Calculations on the band of the antisymmetric C-H stretch of CH2 bonded to C and N (2 modes per cell) at the reacting site after the step O-H* + Hf(NEtMe)4 → O-Hf(NEtMe)3* + HNEtMe on a-SiO2 terminated by OH at an areal density of 4.1 nm⁻² (cell area 1.5 nm²) with rev-vdW-DF2 (remark: not checked against measurements; one small patch, and a learned potential made the glass; the product may have lower forms) yield an IR band intensity per simulation cell (electric field along the surface normal) of 34 km/mol.
Calculations on the band of the rock of BH2 bonded to Si (one mode per cell) at the reacting site after the step BH3(g) → BH2* + H* (at the two atoms of one dimer (bare Si and bare Si)) on clean Si(001)-2×1 (2.4 nm² cell) with rev-vdW-DF2 (remark: not checked against measurements; the product may have lower forms) yield an IR band intensity per simulation cell (electric field along the surface normal) of 0.0 km/mol.
With PBEsol, we obtain for the band of the antisymmetric N-H stretch of NH2 bonded to Si (the lower in wavenumber of 2 such; 2 modes per cell) on amorphous Si3N4 surface terminated with 4.3 NH2 and 4.3 NH groups per nm² (cell area 1.2 nm²) (remark: not checked against measurements; one small patch, and a learned potential made the glass; rough, from few k-points) an IR intensity per cell summed over both in-plane directions of 28 km/mol.